First-principles data

N12 gives Fe1 Pt2 Zr5 [Pbam, #55] (remark: doubtful: it includes the strain energy of another functional's geometry) a formation enthalpy of -0.58 eV per atom.